gas-phase ligand exchange Ru(acac)2(CO)2 + AlCl3 → Ru(acac)Cl(CO)2 + Al(acac)Cl2, acac: acetylacetonate
functional: PBE0-D3(BJ)//ωB97X-D3(BJ) (ωB97X-V for some structures)
remark: not checked against measurements
ΔHTS (298 K, singlet, step 1 of 2, vs. separated reactants): -98.6 kJ/mol

ligand redistribution B(CH2CH3)2(CH3)(g) + Zn(C2H5)2(g) → B(CH2CH3)3(g) + Zn(C2H5)(CH3)(g)
functional: ωB97M-V//ωB97X-D3(BJ)
remark: not checked against measurements
ΔHTS (298 K, singlet, step 2 of 2, vs. separated reactants): 3.6 kJ/mol

ligand redistribution ReF6(g) + AlCl3(g) → ReClF5(g) + AlCl2F(g)
functional: r2SCAN-D4//ωB97X-D3(BJ)
remark: not checked against measurements; strong spin-orbit coupling is left out
enthalpy of TS 2 of 2 at 298 K relative to the separated reactants, doublet surface: -25.3 kJ/mol

the gas-phase protolysis W(OH)3Br2 + H2O → W(OH)4Br + HBr
functional: PBE0-D3(BJ)//ωB97X-D3(BJ)
remark: the same calculation in ωB97M-V missed its lab check on activation energies; strong spin-orbit coupling is left out
enthalpy of TS 1 of 2 at 298 K relative to the separated reactants, doublet surface: -20.5 kJ/mol

gas-phase ligand exchange Ru(CH3)Cp(CO)2 + Zn(C2H5)2 → Ru(C2H5)Cp(CO)2 + Zn(C2H5)(CH3)
functional: PW6B95-D3(BJ)//ωB97X-D3(BJ)
remark: not checked against measurements; DFT didn't confirm the whole path; a lower saddle may exist; part of the path wasn't followed, so the barrier may be higher
enthalpy of activation at 298 K measured from the separated reactants along the singlet path: 138.5 kJ/mol

gas-phase silylation Rh(Me-amd)(CO)2 + Si2H6 → Rh(SiH3)(CO)2 + SiH3N(C(CH3)(NCH3))(CH3), Me-amd: N,N'-dimethylacetamidinate
functional: PW6B95-D3(BJ)//ωB97X-D3(BJ)
remark: not checked against measurements
ΔHTS (298 K, singlet, step 2 of 2, vs. separated reactants): -14.1 kJ/mol

the gas-phase ligand exchange MoCp2Cl2 + AlH3 → MoHCpCl2 + AlH2Cp
functional: PW6B95-D3(BJ)//ωB97X-D3(BJ)
remark: not checked against measurements
ΔHTS (298 K, singlet, step 1 of 2, vs. separated reactants): 68.7 kJ/mol

formation of W(N(CH3)2)Cl5 and Al(N(CH3)2)2Cl from WCl6 and Al(N(CH3)2)3 via gas-phase ligand exchange
functional: PW6B95-D3(BJ)//ωB97X-D3(BJ) (ωB97X-V for some structures)
remark: not checked against measurements
ΔHTS (298 K, singlet, step 1 of 2, vs. separated reactants): -9.7 kJ/mol